Computed values

Within DFT (PBEsol), LiSr2AgP2 (space group #187) is found to have a single-crystal elastic constant C13 of 28.31 GPa, a single-crystal elastic constant C33 of 76.80 GPa, a single-crystal elastic constant C44 of 37.32 GPa, a Poisson's ratio (Voigt–Reuss–Hill average) of 0.213, an isotropic aggregate V_P of 4.971 km/s and a polycrystalline transverse sound velocity of 3.001 km/s.
Within DFT-LDA, Al4AsSb3 (space group P3m1) is found to have a single-crystal elastic constant C13 of 28.92 GPa, a single-crystal elastic constant C33 of 126.3 GPa, a single-crystal elastic constant C44 of 26.71 GPa, a Poisson's ratio (Voigt–Reuss–Hill average) of 0.265, an estimated Vickers hardness (empirical correlation) of 4.992 GPa and an isotropic aggregate V_P of 4.939 km/s.
HfZnGa2 (space group #123) was studied in DFT (PBEsol), where its single-crystal elastic constant C13 equals 71.06 GPa, its single-crystal elastic constant C33 equals 218.4 GPa, its single-crystal elastic constant C44 equals 67.36 GPa, its Drude ħω_p (rms average over x, y and z) equals 6.323 eV, its basal-plane Drude plasma energy ħω_p equals 6.224 eV and its Drude ħω_p (c-axis component) equals 6.517 eV.
Within DFT (PBEsol), Ca4BiTe2I (space group I4/mmm) is found to have a single-crystal elastic constant C13 of 12.26 GPa, a single-crystal elastic constant C33 of 69.74 GPa, a single-crystal elastic constant C44 of 15.47 GPa, a Poisson's ratio (Voigt–Reuss–Hill average) of 0.243, an isotropic aggregate V_P of 3.633 km/s and a polycrystalline transverse sound velocity of 2.118 km/s.
Within r2SCAN meta-GGA, PtAg3 (space group P4/mmm) is found to have a single-crystal elastic constant C13 of 117.1 GPa, a single-crystal elastic constant C33 of 157.8 GPa, a single-crystal elastic constant C44 of 53.00 GPa, a Poisson's ratio (Voigt–Reuss–Hill average) of 0.370, an isotropic aggregate V_P of 3.784 km/s and a polycrystalline transverse sound velocity of 1.719 km/s.
KYTe2 (space group P-3m1) was studied in SG4, where its single-crystal elastic constant C13 equals 15.91 GPa, its single-crystal elastic constant C33 equals 55.23 GPa, its single-crystal elastic constant C44 equals 16.60 GPa, its Poisson's ratio (Voigt–Reuss–Hill average) equals 0.258, its isotropic aggregate V_P equals 3.365 km/s and its polycrystalline transverse sound velocity equals 1.921 km/s.
Sr2CaTe3 (space group #164) was studied in DFT (PBEsol), where its single-crystal elastic constant C13 equals 26.58 GPa, its single-crystal elastic constant C33 equals 58.62 GPa, its single-crystal elastic constant C44 equals 30.84 GPa, its Poisson's ratio (Voigt–Reuss–Hill average) equals 0.246, its isotropic aggregate V_P equals 3.749 km/s and its polycrystalline transverse sound velocity equals 2.176 km/s.
LISe (space group #115) was studied in DFT (PBEsol), where its single-crystal elastic constant C13 equals 27.66 GPa, its single-crystal elastic constant C33 equals 41.38 GPa, its single-crystal elastic constant C44 equals 16.26 GPa, its Poisson's ratio (Voigt–Reuss–Hill average) equals 0.329, its isotropic aggregate V_P equals 3.450 km/s and its polycrystalline transverse sound velocity equals 1.742 km/s.
AuRhO2 (space group #166) was studied in DFT-LDA, where its single-crystal elastic constant C13 equals 177.5 GPa, its single-crystal elastic constant C33 equals 397.7 GPa, its single-crystal elastic constant C44 equals 32.59 GPa, its Poisson's ratio (Voigt–Reuss–Hill average) equals 0.387, its isotropic aggregate V_P equals 4.947 km/s and its polycrystalline transverse sound velocity equals 2.127 km/s.
Within DFT (PBEsol), NaLiGa2Se4 (space group I-4) is found to have a single-crystal elastic constant C13 of 30.41 GPa, a single-crystal elastic constant C33 of 32.75 GPa, a single-crystal elastic constant C44 of 19.62 GPa, a Poisson's ratio (Voigt–Reuss–Hill average) of 0.348, an isotropic aggregate V_P of 3.486 km/s and a polycrystalline transverse sound velocity of 1.683 km/s.
NaGeCl3 (space group #161) was studied in DFT (PBEsol), where its single-crystal elastic constant C13 equals 4.43 GPa, its single-crystal elastic constant C33 equals 9.58 GPa, its single-crystal elastic constant C44 equals 5.77 GPa, its Poisson's ratio (Voigt–Reuss–Hill average) equals 0.259, its isotropic aggregate V_P equals 2.351 km/s and its polycrystalline transverse sound velocity equals 1.341 km/s.
Hf2AlC (space group #160) was studied in DFT (PBEsol), where its single-crystal elastic constant C13 equals 69.40 GPa, its single-crystal elastic constant C33 equals 265.4 GPa, its single-crystal elastic constant C44 equals 99.59 GPa, its Poisson's ratio (Voigt–Reuss–Hill average) equals 0.201, its isotropic aggregate V_P equals 5.296 km/s and its polycrystalline transverse sound velocity equals 3.239 km/s.
CoTe (space group P63/mmc) was studied in DFT (PBEsol), where its single-crystal elastic constant C13 equals 89.12 GPa, its single-crystal elastic constant C33 equals 224.0 GPa, its single-crystal elastic constant C44 equals 53.98 GPa, its Poisson's ratio (Voigt–Reuss–Hill average) equals 0.310, its isotropic aggregate V_P equals 4.807 km/s and its polycrystalline transverse sound velocity equals 2.525 km/s.
Within vdW-DF-cx, CsBrF2 (space group #166) is found to have a single-crystal elastic constant C13 of 13.55 GPa, a single-crystal elastic constant C33 of 45.69 GPa, a single-crystal elastic constant C44 of 12.96 GPa, a Poisson's ratio (Voigt–Reuss–Hill average) of 0.263, an isotropic aggregate V_P of 2.796 km/s and a polycrystalline transverse sound velocity of 1.586 km/s.
ZnY2Sc (space group #123) was studied in DFT (PBEsol), where its single-crystal elastic constant C13 equals 42.77 GPa, its single-crystal elastic constant C33 equals 67.16 GPa, its single-crystal elastic constant C44 equals 40.25 GPa, its Drude ħω_p (rms average over x, y and z) equals 3.111 eV, its basal-plane Drude plasma energy ħω_p equals 3.458 eV and its Drude ħω_p (c-axis component) equals 2.261 eV.
Rb3ClBr2 (space group P-3m1) was studied in DFT-LDA, where its single-crystal elastic constant C13 equals 18.36 GPa, its single-crystal elastic constant C33 equals 26.91 GPa, its single-crystal elastic constant C44 equals 17.36 GPa, its Poisson's ratio (Voigt–Reuss–Hill average) equals 0.314, its isotropic aggregate V_P equals 3.073 km/s and its polycrystalline transverse sound velocity equals 1.602 km/s.
ordered Rb1.5K0.5Se (space group #115) was studied in DFT (PBEsol), where its single-crystal elastic constant C13 equals 9.99 GPa, its single-crystal elastic constant C33 equals 27.60 GPa, its single-crystal elastic constant C44 equals 6.30 GPa, its Poisson's ratio (Voigt–Reuss–Hill average) equals 0.302, its isotropic aggregate V_P equals 2.879 km/s and its polycrystalline transverse sound velocity equals 1.533 km/s.
MgZnSn2O6 (space group R3) was studied in DFT (PBEsol), where its single-crystal elastic constant C13 equals 89.59 GPa, its single-crystal elastic constant C33 equals 218.9 GPa, its single-crystal elastic constant C44 equals 49.40 GPa, its Poisson's ratio (Voigt–Reuss–Hill average) equals 0.320, its isotropic aggregate V_P equals 6.239 km/s and its polycrystalline transverse sound velocity equals 3.207 km/s.
HgZn5Te6 (space group #156) was studied in DFT (PBEsol), where its single-crystal elastic constant C13 equals 28.77 GPa, its single-crystal elastic constant C33 equals 92.35 GPa, its single-crystal elastic constant C44 equals 18.43 GPa, its Poisson's ratio (Voigt–Reuss–Hill average) equals 0.306, its isotropic aggregate V_P equals 3.531 km/s and its polycrystalline transverse sound velocity equals 1.868 km/s.
GdTi2Mn3 (space group #123) was studied in DFT (PBEsol) (remark: not the ground state), where its single-crystal elastic constant C13 equals 81.05 GPa, its single-crystal elastic constant C33 equals 200.5 GPa, its single-crystal elastic constant C44 equals 31.56 GPa, its largest on-site spin moment equals 6.949 μ_B, its Poisson's ratio (Voigt–Reuss–Hill average) equals 0.323 and its isotropic aggregate V_P equals 4.849 km/s.
Within DFT (PBEsol), K3YNb2O8 (space group #164) is found to have a single-crystal elastic constant C13 of 13.90 GPa, a single-crystal elastic constant C33 of 89.12 GPa, a single-crystal elastic constant C44 of 11.04 GPa, a Poisson's ratio (Voigt–Reuss–Hill average) of 0.281, an isotropic aggregate V_P of 4.484 km/s and a polycrystalline transverse sound velocity of 2.477 km/s.
SrAg2Au (space group #160) was studied in DFT (PBEsol), where its single-crystal elastic constant C13 equals 24.96 GPa, its single-crystal elastic constant C33 equals 58.97 GPa, its single-crystal elastic constant C44 equals 16.77 GPa, its Drude ħω_p (rms average over x, y and z) equals 5.205 eV, its basal-plane Drude plasma energy ħω_p equals 5.784 eV and its Drude ħω_p (c-axis component) equals 3.790 eV.
HfTiMnAu (space group #99) was studied in DFT (PBEsol), where its single-crystal elastic constant C13 equals 145.2 GPa, its single-crystal elastic constant C33 equals 227.5 GPa, its single-crystal elastic constant C44 equals 39.35 GPa, its Poisson's ratio (Voigt–Reuss–Hill average) equals 0.378, its isotropic aggregate V_P equals 4.282 km/s and its polycrystalline transverse sound velocity equals 1.899 km/s.
Cu3NbSe3Te (space group #160) was studied in DFT (PBEsol), where its single-crystal elastic constant C13 equals 27.46 GPa, its single-crystal elastic constant C33 equals 72.03 GPa, its single-crystal elastic constant C44 equals 30.27 GPa, its Poisson's ratio (Voigt–Reuss–Hill average) equals 0.237, its isotropic aggregate V_P equals 3.535 km/s and its polycrystalline transverse sound velocity equals 2.074 km/s.